Computed values

## Na1 S4 Sr1 Ta1 (P21/m)
r2SCAN+rVV10 shifted to the HSE06 gap results
direct-transition absorption onset at α = 1 × 10⁴ cm⁻¹: 3.49 eV
calculated onset–gap separation (E_onset − E_gap): 0.31 eV
direct-transition absorption onset at α = 10 × 10⁴ cm⁻¹: 3.68 eV
direct contribution to the absorption coefficient at 589 nm: 0.00 per μm
ideal solar cell efficiency η (thickness L = 0.5 μm, direct absorption): 1.4 %

## C8H7BaNO5 (P-1)
r2SCAN+rVV10 shifted to the HSE06 gap results
direct-transition absorption onset at α = 1 × 10⁴ cm⁻¹: 3.86 eV
calculated onset–gap separation (E_onset − E_gap): 0.09 eV
direct-transition absorption onset at α = 10 × 10⁴ cm⁻¹: 3.94 eV
direct contribution to the absorption coefficient at 589 nm: 0.00 per μm
ideal solar cell efficiency η (thickness L = 0.5 μm, direct absorption): 0.2 %

## K1 O8 Pr1 Se2 (P21/c)
r2SCAN shifted to the HSE06 gap results
remark: 4f levels left out
direct-transition absorption onset at α = 1 × 10⁴ cm⁻¹: 6.43 eV
calculated onset–gap separation (E_onset − E_gap): 0.56 eV
direct-transition absorption onset at α = 10 × 10⁴ cm⁻¹: 6.87 eV
direct contribution to the absorption coefficient at 589 nm: 0.00 per μm
ideal solar cell efficiency η (thickness L = 0.5 μm, direct absorption): 0.0 %

## MgMnP2O7 (C2)
r2SCAN+U shifted to the HSE06 gap results
direct-transition absorption onset at α = 1 × 10⁴ cm⁻¹: 6.32 eV
calculated onset–gap separation (E_onset − E_gap): 0.61 eV
direct-transition absorption onset at α = 10 × 10⁴ cm⁻¹: 7.95 eV
direct contribution to the absorption coefficient at 589 nm: 0.00 per μm
ideal solar cell efficiency η (thickness L = 0.5 μm, direct absorption): 0.0 %

## C10H16Br2N2Ni (P-1)
r2SCAN+rVV10 shifted to the HSE06 gap results
direct-transition absorption onset at α = 1 × 10⁴ cm⁻¹: 4.14 eV
calculated onset–gap separation (E_onset − E_gap): 0.30 eV
direct-transition absorption onset at α = 10 × 10⁴ cm⁻¹: 5.22 eV
direct contribution to the absorption coefficient at 589 nm: 0.00 per μm
ideal solar cell efficiency η (thickness L = 0.5 μm, direct absorption): 0.0 %

## O6 Pt2 Rb2 Zn1 (C2/m)
r2SCAN shifted to the HSE06 gap results
direct-transition absorption onset at α = 1 × 10⁴ cm⁻¹: 3.70 eV
calculated onset–gap separation (E_onset − E_gap): 0.10 eV
direct-transition absorption onset at α = 10 × 10⁴ cm⁻¹: 4.12 eV
direct contribution to the absorption coefficient at 589 nm: 0.00 per μm
ideal solar cell efficiency η (thickness L = 0.5 μm, direct absorption): 0.5 %

## K3Co2H9 (P63/mmc)
r2SCAN shifted to the HSE06 gap results
direct-transition absorption onset at α = 1 × 10⁴ cm⁻¹: 3.99 eV
calculated onset–gap separation (E_onset − E_gap): 0.09 eV
direct-transition absorption onset at α = 10 × 10⁴ cm⁻¹: 6.25 eV
direct contribution to the absorption coefficient at 589 nm: 0.00 per μm
ideal solar cell efficiency η (thickness L = 0.5 μm, direct absorption): 0.0 %

## Ga2AlVO6 (C2/c)
r2SCAN+U shifted to the HSE06 gap results
direct-transition absorption onset at α = 1 × 10⁴ cm⁻¹: 3.59 eV
calculated onset–gap separation (E_onset − E_gap): 0.24 eV
direct-transition absorption onset at α = 10 × 10⁴ cm⁻¹: 5.42 eV
direct contribution to the absorption coefficient at 589 nm: 0.00 per μm
ideal solar cell efficiency η (thickness L = 0.5 μm, direct absorption): 0.6 %

## (NH4)2PO3F (Pna21)
r2SCAN+rVV10 shifted to the HSE06 gap results
direct-transition absorption onset at α = 1 × 10⁴ cm⁻¹: 7.62 eV
calculated onset–gap separation (E_onset − E_gap): 0.97 eV
direct-transition absorption onset at α = 10 × 10⁴ cm⁻¹: 8.67 eV
direct contribution to the absorption coefficient at 589 nm: 0.00 per μm
ideal solar cell efficiency η (thickness L = 0.5 μm, direct absorption): 0.0 %

## C28H30N4O4 (P-1)
r2SCAN+rVV10 shifted to the HSE06 gap results
direct-transition absorption onset at α = 1 × 10⁴ cm⁻¹: 3.54 eV
calculated onset–gap separation (E_onset − E_gap): 0.00 eV
direct-transition absorption onset at α = 10 × 10⁴ cm⁻¹: 3.61 eV
direct contribution to the absorption coefficient at 589 nm: 0.00 per μm
ideal solar cell efficiency η (thickness L = 0.5 μm, direct absorption): 1.1 %

## Ac2 Bi1 Rb3 S6 (C2/m)
r2SCAN+rVV10 shifted to the HSE06 gap results
direct-transition absorption onset at α = 1 × 10⁴ cm⁻¹: 3.93 eV
calculated onset–gap separation (E_onset − E_gap): 0.17 eV
direct-transition absorption onset at α = 10 × 10⁴ cm⁻¹: 4.08 eV
direct contribution to the absorption coefficient at 589 nm: 0.00 per μm
ideal solar cell efficiency η (thickness L = 0.5 μm, direct absorption): 0.1 %

## Sr2Pa2O5Se2 (I4/mmm)
r2SCAN shifted to the HSE06 gap results
direct-transition absorption onset at α = 1 × 10⁴ cm⁻¹: 3.50 eV
calculated onset–gap separation (E_onset − E_gap): 0.43 eV
direct-transition absorption onset at α = 10 × 10⁴ cm⁻¹: 3.61 eV
direct contribution to the absorption coefficient at 589 nm: 0.00 per μm
ideal solar cell efficiency η (thickness L = 0.5 μm, direct absorption): 1.8 %

## Cr1 Na3 O6 Yb2 (C2/m)
r2SCAN+U shifted to the HSE06 gap results
direct-transition absorption onset at α = 1 × 10⁴ cm⁻¹: 4.50 eV
calculated onset–gap separation (E_onset − E_gap): 0.04 eV
direct-transition absorption onset at α = 10 × 10⁴ cm⁻¹: 6.21 eV
direct contribution to the absorption coefficient at 589 nm: 0.00 per μm
ideal solar cell efficiency η (thickness L = 0.5 μm, direct absorption): 0.0 %

## ScTiTaO6 (P42nm)
r2SCAN shifted to the HSE06 gap results
direct-transition absorption onset at α = 1 × 10⁴ cm⁻¹: 4.41 eV
calculated onset–gap separation (E_onset − E_gap): 0.48 eV
direct-transition absorption onset at α = 10 × 10⁴ cm⁻¹: 4.52 eV
direct contribution to the absorption coefficient at 589 nm: 0.00 per μm
ideal solar cell efficiency η (thickness L = 0.5 μm, direct absorption): 0.0 %

## H6 Li2 O6 Pb1 (P21/c)
r2SCAN shifted to the HSE06 gap results
direct-transition absorption onset at α = 1 × 10⁴ cm⁻¹: 4.52 eV
calculated onset–gap separation (E_onset − E_gap): 0.33 eV
direct-transition absorption onset at α = 10 × 10⁴ cm⁻¹: 4.91 eV
direct contribution to the absorption coefficient at 589 nm: 0.00 per μm
ideal solar cell efficiency η (thickness L = 0.5 μm, direct absorption): 0.0 %

## Co1 F6 Fr1 Mg1 (Imma)
r2SCAN+U shifted to the HSE06 gap results
direct-transition absorption onset at α = 1 × 10⁴ cm⁻¹: 4.18 eV
calculated onset–gap separation (E_onset − E_gap): 0.03 eV
direct-transition absorption onset at α = 10 × 10⁴ cm⁻¹: 4.49 eV
direct contribution to the absorption coefficient at 589 nm: 0.00 per μm
ideal solar cell efficiency η (thickness L = 0.5 μm, direct absorption): 0.0 %

## Ba1 F7 Sb1 (P21/c)
r2SCAN shifted to the HSE06 gap results
direct-transition absorption onset at α = 1 × 10⁴ cm⁻¹: 5.55 eV
calculated onset–gap separation (E_onset − E_gap): 0.38 eV
direct-transition absorption onset at α = 10 × 10⁴ cm⁻¹: 8.37 eV
direct contribution to the absorption coefficient at 589 nm: 0.00 per μm
ideal solar cell efficiency η (thickness L = 0.5 μm, direct absorption): 0.0 %

## Ba2 Fe4 Nd2 O11 (Cmmm)
r2SCAN+U shifted to the HSE06 gap results
remark: 4f levels left out
direct-transition absorption onset at α = 1 × 10⁴ cm⁻¹: 3.64 eV
calculated onset–gap separation (E_onset − E_gap): 0.29 eV
direct-transition absorption onset at α = 10 × 10⁴ cm⁻¹: 3.77 eV
direct contribution to the absorption coefficient at 589 nm: 0.00 per μm
ideal solar cell efficiency η (thickness L = 0.5 μm, direct absorption): 0.7 %

## H1 K1 O5 Si2 (Pnma)
r2SCAN shifted to the HSE06 gap results
direct-transition absorption onset at α = 1 × 10⁴ cm⁻¹: 7.31 eV
calculated onset–gap separation (E_onset − E_gap): 0.36 eV
direct-transition absorption onset at α = 10 × 10⁴ cm⁻¹: 8.73 eV
direct contribution to the absorption coefficient at 589 nm: 0.00 per μm
ideal solar cell efficiency η (thickness L = 0.5 μm, direct absorption): 0.0 %

## CaCuF4 (I41/a)
r2SCAN shifted to the HSE06 gap results
direct-transition absorption onset at α = 1 × 10⁴ cm⁻¹: 5.29 eV
calculated onset–gap separation (E_onset − E_gap): 0.00 eV
direct-transition absorption onset at α = 10 × 10⁴ cm⁻¹: 5.31 eV
direct contribution to the absorption coefficient at 589 nm: 0.00 per μm
ideal solar cell efficiency η (thickness L = 0.5 μm, direct absorption): 0.0 %

## Cl5 Cs3 Fe1 (I4/mcm)
r2SCAN+U+rVV10 shifted to the HSE06 gap results
direct-transition absorption onset at α = 1 × 10⁴ cm⁻¹: 3.99 eV
calculated onset–gap separation (E_onset − E_gap): 0.36 eV
direct-transition absorption onset at α = 10 × 10⁴ cm⁻¹: 5.94 eV
direct contribution to the absorption coefficient at 589 nm: 0.00 per μm
ideal solar cell efficiency η (thickness L = 0.5 μm, direct absorption): 0.0 %

## Cs2Li2ThSe4 (C2/m)
r2SCAN+rVV10 shifted to the HSE06 gap results
direct-transition absorption onset at α = 1 × 10⁴ cm⁻¹: 3.25 eV
calculated onset–gap separation (E_onset − E_gap): 0.50 eV
direct-transition absorption onset at α = 10 × 10⁴ cm⁻¹: 3.89 eV
direct contribution to the absorption coefficient at 589 nm: 0.00 per μm
ideal solar cell efficiency η (thickness L = 0.5 μm, direct absorption): 2.6 %

## C14H16CuN2O6 (P21/c)
r2SCAN+rVV10 shifted to the HSE06 gap results
direct-transition absorption onset at α = 1 × 10⁴ cm⁻¹: 5.25 eV
calculated onset–gap separation (E_onset − E_gap): 1.07 eV
direct-transition absorption onset at α = 10 × 10⁴ cm⁻¹: 5.84 eV
direct contribution to the absorption coefficient at 589 nm: 0.00 per μm
ideal solar cell efficiency η (thickness L = 0.5 μm, direct absorption): 0.0 %

## C8H15ClFNO4 (P-1)
r2SCAN+rVV10 shifted to the HSE06 gap results
direct-transition absorption onset at α = 1 × 10⁴ cm⁻¹: 6.27 eV
calculated onset–gap separation (E_onset − E_gap): 0.02 eV
direct-transition absorption onset at α = 10 × 10⁴ cm⁻¹: 7.45 eV
direct contribution to the absorption coefficient at 589 nm: 0.00 per μm
ideal solar cell efficiency η (thickness L = 0.5 μm, direct absorption): 0.0 %

## β-quartz germanium oxide
r2SCAN shifted to the HSE06 gap results
direct-transition absorption onset at α = 1 × 10⁴ cm⁻¹: 6.02 eV
calculated onset–gap separation (E_onset − E_gap): 0.75 eV
direct-transition absorption onset at α = 10 × 10⁴ cm⁻¹: 6.42 eV
direct contribution to the absorption coefficient at 589 nm: 0.00 per μm
ideal solar cell efficiency η (thickness L = 0.5 μm, direct absorption): 0.0 %

## Cl8 Cr1 Pb2 Sr1 (P2/m)
r2SCAN+U+rVV10 shifted to the HSE06 gap results
direct-transition absorption onset at α = 1 × 10⁴ cm⁻¹: 4.50 eV
calculated onset–gap separation (E_onset − E_gap): 1.44 eV
direct-transition absorption onset at α = 10 × 10⁴ cm⁻¹: 4.69 eV
direct contribution to the absorption coefficient at 589 nm: 0.00 per μm
ideal solar cell efficiency η (thickness L = 0.5 μm, direct absorption): 0.0 %

## Sr6Br7Cl5 (Amm2)
r2SCAN+rVV10 shifted to the HSE06 gap results
direct-transition absorption onset at α = 1 × 10⁴ cm⁻¹: 6.18 eV
calculated onset–gap separation (E_onset − E_gap): 0.28 eV
direct-transition absorption onset at α = 10 × 10⁴ cm⁻¹: 6.89 eV
direct contribution to the absorption coefficient at 589 nm: 0.00 per μm
ideal solar cell efficiency η (thickness L = 0.5 μm, direct absorption): 0.0 %

## O1 Sr1 Te1 Zn1 (P212121)
r2SCAN shifted to the HSE06 gap results
direct-transition absorption onset at α = 1 × 10⁴ cm⁻¹: 3.12 eV
calculated onset–gap separation (E_onset − E_gap): 0.13 eV
direct-transition absorption onset at α = 10 × 10⁴ cm⁻¹: 3.78 eV
direct contribution to the absorption coefficient at 589 nm: 0.00 per μm
ideal solar cell efficiency η (thickness L = 0.5 μm, direct absorption): 3.6 %

## apatite-type calcium vanadate fluoride
r2SCAN shifted to the HSE06 gap results
direct-transition absorption onset at α = 1 × 10⁴ cm⁻¹: 5.58 eV
calculated onset–gap separation (E_onset − E_gap): 0.03 eV
direct-transition absorption onset at α = 10 × 10⁴ cm⁻¹: 5.66 eV
direct contribution to the absorption coefficient at 589 nm: 0.00 per μm
ideal solar cell efficiency η (thickness L = 0.5 μm, direct absorption): 0.0 %

## F6 Ga1 K1 Zn1 (Imma)
r2SCAN shifted to the HSE06 gap results
direct-transition absorption onset at α = 1 × 10⁴ cm⁻¹: 7.73 eV
calculated onset–gap separation (E_onset − E_gap): 1.40 eV
direct-transition absorption onset at α = 10 × 10⁴ cm⁻¹: 8.56 eV
direct contribution to the absorption coefficient at 589 nm: 0.00 per μm
ideal solar cell efficiency η (thickness L = 0.5 μm, direct absorption): 0.0 %

## Bi1 O7 Sn2 Y1 (Imma)
r2SCAN shifted to the HSE06 gap+SOC results
direct-transition absorption onset at α = 1 × 10⁴ cm⁻¹: 4.05 eV
calculated onset–gap separation (E_onset − E_gap): 0.37 eV
direct-transition absorption onset at α = 10 × 10⁴ cm⁻¹: 4.29 eV
direct contribution to the absorption coefficient at 589 nm: 0.00 per μm
ideal solar cell efficiency η (thickness L = 0.5 μm, direct absorption): 0.0 %

## Cl6 Hg1 Pb1 Tl2 (R3)
r2SCAN+rVV10 shifted to the HSE06 gap results
direct-transition absorption onset at α = 1 × 10⁴ cm⁻¹: 3.39 eV
calculated onset–gap separation (E_onset − E_gap): 0.63 eV
direct-transition absorption onset at α = 10 × 10⁴ cm⁻¹: 3.39 eV
direct contribution to the absorption coefficient at 589 nm: 0.00 per μm
ideal solar cell efficiency η (thickness L = 0.5 μm, direct absorption): 1.4 %